Simulation summary

When the reaction RuF* → Ru* + F* on Ru(0001) precovered with 7.9 SiF per nm² (in-plane cell area 1.02 nm²) is calculated with harmonic transition-state theory on optB88-vdW//rev-vdW-DF2 (remark: the same calculation in rev-vdW-DF2 missed its lab check on clean surfaces' barriers; the layer rearranges into a lower form than its reference; the layer has a lower arrangement that the search missed; the barrier may be too high, as the path starts above the reactants' lowest state; counts from the reactant's rearranged layer; the top may be too high, as its layer is in a higher form than the reactant's; the search may have missed a lower arrangement of the layer; a lower path, on which other bonds change too, may exist), the log10 of the forward rate constant in s⁻¹ (200 °C) is -6.7, the log10 of the forward rate constant in s⁻¹ (300 °C) is -3.3 and the log10 of the forward rate constant in s⁻¹ (400 °C) is -1.0. When the reaction Rh(acac)* → Rh* + acac* on Rh(111) (acac: acetylacetonate) is calculated with r2SCAN+rVV10//rev-vdW-DF2 (remark: this method puts whole depositions too far uphill; the slab's lower magnetic state isn't used), the reaction energy (each species adsorbed separately) is 0.08 eV. We ran HSE06 (partly with r2SCAN force constants) + T-matrix and Boltzmann transport on S on C's site in 4H-SiC (P63mc) (4H polytype, hexagonal (h) C site, charge +2, no free-carrier scattering, 1e20 defects/cm³) (remark: the same calculation in r2SCAN missed its lab check on dopants that give free carriers; the defect's scattering is probably a little low) and found that its lattice thermal conductivity at 300 K (perpendicular to c) is 316 W/(m K) and its lattice thermal conductivity at 300 K (along c) is 276 W/(m K). When the reaction Ru(tmm)(CO)3 → Ru(tmm)(CO)2* + CO (Ru(tmm)(CO)3 = tricarbonyl(trimethylenemethane)ruthenium) at a full inhibitor layer of butylphosphonic acid (bound by BuPO3H2 + OH* → PC4H10O3* + H2O; 3.3 per nm²), less one molecule per cell, on a-HfO2 (6.7 OH/nm²) (A = 1.19 nm² per cell) is calculated with ωB97M-V//r2SCAN+rVV10 (remark: not checked against measurements; one patch of a glass that a learned potential made), the reaction energy (from the separated reactants to the adsorbed products) is 0.67 eV and the reaction energy (from the separated reactants to the separated products) is 0.82 eV. When an F atom (bonded to C; one of 3 alike) of intact adsorbed CF3 on adsorbate-free CoSi2(111) cut to expose an intact Si-Co-Si sandwich layer (0.91 nm⁻² coverage) is calculated with r2SCAN+rVV10 (remark: at best metastable, as a reacted form is lower), the bond length F-C is 1.35 Å and the height above the adsorbate-free surface's top heavy atom is 2.4 Å. We ran ωB97M-V//ωB97X-D3(BJ) on gaseous Hhfac (name: hexafluoroacetylacetone (enol)) (remark: not checked against measurements) and found that its vertical electron affinity is 1.06 eV and its anion vertical detachment energy is 2.04 eV. When the reaction [C2H3O2]* + HfI4 → I* + [C2H3O2]HfI3 at a full inhibitor layer of acetic acid (bound by AcOH + OH* → C2H3O2* + H2O; 3.4 per nm²), less one molecule per cell, on amorphous SiO2 with 4.1 OH per nm² (1.45 nm² cell, gas at 10 Pa) is calculated with transition-state theory on HSE06-D3(BJ)//r2SCAN+rVV10 (remark: not checked against measurements; one patch of a glass that a learned potential made; the slab has a lower form; with estimated vibrations), the log10 of the rate constant of the reaction from the adsorbed state in s⁻¹ (250 °C) is -3.9. We ran DFT (r2SCAN) on an O atom (of a hydroxyl; neighbours Ga at 1.88 Å (which has 4 O), In at 2.36 Å (5 O); H at 0.993 Å; 0.99 Å from the defect) at an O vacancy holding two H (charge +2; as one H on metal and a hydroxyl; the missing O was bonded to 3 In and 1 Ga; nearest metals Ga at 1.7 Å, In at 2.3 Å, In at 2.6 Å, In at 2.9 Å and In at 3.3 Å) in amorphous mixed oxide of indium, gallium and zinc in the atomic proportions 3:1:1 (remark: such values missed their lab check; a learned potential made the glass) and found that its quadrupole coupling C_Q of ¹⁷O is 6.08 MHz and its field-gradient asymmetry η is 0.40. When the reaction CHO2* + H* → H2 + CO2* at a full inhibitor layer of HCOOH (bound by HCOOH + OH* → CHO2* + H2O; 4.5 per nm²) on a-Al2O3 (7.2 OH/nm²) (A = 1.11 nm² per cell) is calculated with rev-vdW-DF2//r2SCAN+rVV10 (remark: r2SCAN+rVV10 missed its lab check on layers' densities and losses; a product that is written as adsorbed lies loose; one patch of a glass that a learned potential made; other bonds change too; the initial surface has a lower form; the slab has a lower form), the reaction energy (to the separated products) is 0.84 eV. When the acid dissociation equilibrium CH2O2 ⇌ H⁺ + CHO2⁻ in aqueous solution (ligand, in any protonation state: formate) is calculated with r2SCAN-D4/SMD//B3LYP-D4 with 12 explicit outer waters (remark: the method's mean absolute error on like measurements is 2.0 log units), the pKa at 25 °C is 0.7. When a Ga atom (bonded to 4 O at 1.81 to 1.88 Å) in amorphous InGaZnO4 of low density (5.24 g/cm³) (defect-free, quenched sample 4) is calculated with r2SCAN with semicore states (remark: such values missed their lab check; a learned potential made the glass), the quadrupole coupling C_Q of ⁷¹Ga is 15.6 MHz. When Al on In's site in zinc-blende InP (F-43m) (neutral) is calculated with DFT (r2SCAN), the on-site force constant of Al (in any direction) is 9.6 eV/Å². We ran r2SCAN+rVV10 with HSE06 band edges on the B_Mo defect in 2H-molybdenum diselenide (remark: a charge may not be stable; this method missed its lab check) and found that its highest stable charge is 1 e and its lowest stable charge is -2 e. We ran transition-state theory with Eckart tunneling on ωB97M-V//ωB97X-D3(BJ) (ωB97X-V for some structures) on the gas-phase reaction MoO2Br2 + SiH(NH2)3 → MoH(O)2Br + SiBr(NH2)3 (second reactant: a molecular model of a hydride on nitride; surface modeled: silicon nitride) (remark: not checked against measurements; another of the model's groups binds in the highest saddle, which may lie too low) and found that its log10 of the rate constant in cm³ molecule⁻¹ s⁻¹ (100 °C, high-pressure limit) is -19.7, its log10 of the rate constant in cm³ molecule⁻¹ s⁻¹ (200 °C, high-pressure limit) is -19.0, its log10 of the rate constant in cm³ molecule⁻¹ s⁻¹ (300 °C, high-pressure limit) is -18.6 and its log10 of the rate constant in cm³ molecule⁻¹ s⁻¹ (400 °C, high-pressure limit) is -18.2. When CrB-type calcium monosilicide (r2SCAN-relaxed structure, c < a < b) is calculated with DFT (r2SCAN), the ballistic conductance per area (across the (111) plane) is 0.273 ×10¹⁵ S/m². We ran rev-vdW-DF2 on Mo(321) with adsorbed cyclo-C(CHCH)CCHCHCHCH and found that its shortest bond from adsorbate C to surface Mo is 2.18 Å, its shortest bond from adsorbate H to surface Mo is 2.00 Å, its C-H bond length within the adsorbate is 1.16 Å and its longest C-C bond length within the adsorbate is 1.50 Å. When a freestanding (101)-oriented ZrO2 thin film 4 cation layers thick, cut from the ferroelectric orthorhombic Pca2_1 phase (spontaneous polarization along c, positive termination gains 1 F⁻ and negative termination has 1 O swapped for F, both per 37 Å²) is calculated with r2SCAN+rVV10 (remark: the same calculation in HSE06 missed its lab check; the k-mesh can miss a band edge), the ionisation energy (from the bulk band edge, polarization's positive face) is 7.16 eV and the ionisation energy (from the bulk band edge, polarization's negative face) is 7.85 eV. When the ligand transfer F* + Si(CH3)4 → CH3* + SiF(CH3)3, which hands CH3 to a top Ga atom (originally bonded to 3 F and 2 O) on surface-fluorinated β-Ga2O3(010), 11.6 F nm⁻² (surface area of 1.37 nm² per cell) is calculated with rev-vdW-DF2//r2SCAN+rVV10 (remark: not checked against measurements; the surface is metastable, as it has a lower form), the adsorption energy before reaction (negative if bound) is -0.59 eV, the reaction energy (from the separated reactants to the adsorbed products, before desorption) is -1.36 eV and the reaction energy (from the separated reactants to the separated products, in the surface's lowest form found) is -0.83 eV. We ran rev-vdW-DF2 on the band of the Mo-N stretch of N bonded to Mo and Si (mixed with the Si-N stretch of N bonded to Mo and Si; one mode per cell) at the reacting site after the step N-MoCl4* + NH3 → N-MoCl3(NH2)* + HCl (earlier: MoCl5 binds at N-H and loses Cl as HCl; one surface proton had also moved) on β-Si3N4(0001) with 6.0 NH2/nm² and 6.0 NH/nm² (in-plane cell area of 1.5 nm²) (remark: not checked against measurements; the product may have lower forms) and found that its infrared intensity (per cell, field normal to the surface) is 250 km/mol. When SiHBr3 adspecies on the Si termination of NbSi2(10-12) is calculated with detailed balance with unit sticking on r2SCAN+rVV10//rev-vdW-DF2 (remark: the same calculation in rev-vdW-DF2 missed its lab check on binding energies; some starts fell apart, so it may be short-lived), the log10 of the desorption rate constant in s⁻¹ (200 °C) is 12.2, the log10 of the desorption rate constant in s⁻¹ (300 °C) is 12.9 and the log10 of the desorption rate constant in s⁻¹ (400 °C) is 13.4. We ran DFT (r2SCAN) on an O atom (bonded to 4 In; 2.58 Å from the defect) at interstitial H (charge -1; as a hydroxyl; nearest metals In at 2.5 Å, In at 2.7 Å, In at 2.7 Å, In at 2.7 Å and In at 2.8 Å) in non-crystalline In-Ga oxide of metal composition In:Ga = 3:1 (remark: not checked against measurements; a learned potential made the glass; it may ionize in a larger cell; metals trap two of the electrons, and in HSE06 such forms are almost never as stable as charge +1; without the cell's charged background, about 0.2 eV higher per unit of positive charge; with the core hole its sign may differ) and found that its initial-state O 1s binding-energy shift (relative to its element's mean in the defect-free film) is -0.06 eV and its initial-state O 1s binding-energy shift (relative to the same atom without the defect) is 0.10 eV. We ran r2SCAN+rVV10 on monoclinic (P21/c) ZrO2 with Y on 12.5% of the cation sites and compensating vacancies on 3.12% of the O sites, with the dopants filling adjacent cation planes in turn, normal to the polar phase's a axis (stress-free, Zr28Y4O62 cell) and found that its mean Born effective charge of Y is 3.89 e, its mean Born effective charge of Zr is 5.24 e and its mean Born effective charge of O is -2.62 e. When a Zn atom (bonded to 4 O; 3.45 Å from the defect) at an O vacancy (charge 0; the missing O was bonded to 2 In and 1 Ga; nearest metals In at 1.5 Å, In at 1.6 Å, Ga at 2.9 Å, Ga at 3.1 Å and In at 3.4 Å) in amorphous In-Ga-Zn oxide (In:Ga:Zn = 3:1:2) is calculated with DFT (r2SCAN) (remark: such values missed their lab check; a learned potential made the glass; it may ionize in a larger cell; includes a lasting rearrangement of the glass), the quadrupole coupling C_Q of ⁶⁷Zn is 24.7 MHz and the field-gradient asymmetry η is 0.58. When the gas-phase reaction RuF6 → RuF5 + F is calculated with ωB97M-V//PBE0-D3(BJ) (remark: not checked against measurements), the bond dissociation enthalpy at 298 K is 152.1 kJ/mol, the Gibbs energy of reaction at 298 K and 1 bar is 108 kJ/mol, the Gibbs energy of reaction at 500 K and 1 bar is 78 kJ/mol and the Gibbs energy of reaction at 700 K and 1 bar is 49 kJ/mol. We ran B2GP-PLYP-D3(BJ)//ωB97X-D3(BJ) on the gas-phase dissociative ionization e⁻ + VMe3 → VMe2⁺ (rearranged) + CH3 + 2 e⁻ (remark: not checked against measurements) and found that its thermochemical threshold energy at 0 K is 8.64 eV. When an O atom (bonded to 3 In; 3.58 Å from the defect) at an O vacancy (charge 0; the missing O was bonded to 4 In; nearest metals In at 1.8 Å, In at 2.2 Å, In at 2.9 Å, In at 3.0 Å and In at 3.1 Å) in amorphous In2O3 is calculated with HSE06 on r2SCAN geometries (remark: such values missed their lab check; a learned potential made the glass; it may ionize in a larger cell; includes a lasting rearrangement of the glass; the sign means little, as η is near 1), the quadrupole coupling C_Q of ¹⁷O is 3.40 MHz. When an O atom (bonded to 1 In, 1 Ga and 2 Zn at 1.83 to 2.56 Å) in amorphous In-Ga-Zn oxide (In:Ga:Zn = 2:1:1) (defect-free, quenched sample 4) is calculated with LAK on r2SCAN geometries (remark: such values missed their lab check; a learned potential made the glass; the sign means little, as η is near 1), the quadrupole coupling C_Q of ¹⁷O is -2.95 MHz. We ran CCSD(T)//ωB97X-D3(BJ) on dissociative electron capture by gaseous Rh(CO)3 to form the Rh(CO)2⁻ anion and neutral CO (remark: not checked against measurements) and found that its thermochemical threshold energy at 0 K is -0.87 eV. When a rearranged surface-fluorinated rutile TiO2(110) slab (terminal F_t and bridging F_br) with HF adsorbed at an areal density of 5.2 nm⁻² (surface area of 1.15 nm² per cell) is calculated with r2SCAN+rVV10 (remark: a rebuilt layer, which a real surface needn't reach; sensitive to the slab's thickness), the mean Bader charge before the modification (surface Ti bonded to 1 F of the added atoms) is 2.37 e, the mean Bader charge after the modification (surface Ti bonded to 1 F of the added atoms) is 2.41 e, the mean length of the intact back bonds to F, O before the modification (surface Ti bonded to 1 F of the added atoms) is 1.976 Å and the mean length of the intact back bonds to F, O after the modification (surface Ti bonded to 1 F of the added atoms) is 1.918 Å. We ran HSE06 (partly with r2SCAN force constants) + T-matrix and Boltzmann transport on Cd on Al's site in wurtzite AlN (P63mc) (charge -1, no free-carrier scattering, 1e20 defects/cm³) (remark: the same calculation in r2SCAN missed its lab check on dopants that give free carriers; the defect's scattering is probably a little low; from a small supercell, whose images affect the defect strongly) and found that its mean phonon-defect scattering rate (2 THz) is 3.3 ns⁻¹, its mean phonon-defect scattering rate (3 THz) is 140 ns⁻¹, its mean phonon-defect scattering rate (4 THz) is 280 ns⁻¹, its mean phonon-defect scattering rate (6 THz) is 63 ns⁻¹, its mean phonon-defect scattering rate (8 THz) is 84 ns⁻¹ and its mean phonon-defect scattering rate (12 THz) is 99 ns⁻¹. When an O atom (bonded to 2 Si at 1.64 to 1.66 Å with an angle of 137°; 2.9 Å from the defect's centre; 1.2 Å into the amorphous SiO2 from the interface) at a regular Si-Si bond with added NH (charge 0; 1.4 Å into the Si from the interface) in a stack of Si(001)–SiO2 interface model 2 is calculated with r2SCAN ΔSCF on HSE06 geometries (remark: atoms' shifts narrowly missed their lab check; one small model of the interface), the core-level O 1s binding-energy shift (relative to the mean line inside the amorphous SiO2 without the defect) is -0.35 eV. When CaAu2Ge2 (calcium gold germanide) (I4/mmm, no. 139) (relaxed using the r2SCAN functional) is calculated with DFT (PBEsol), the mean Fermi velocity is 9.60 ×10⁵ m/s.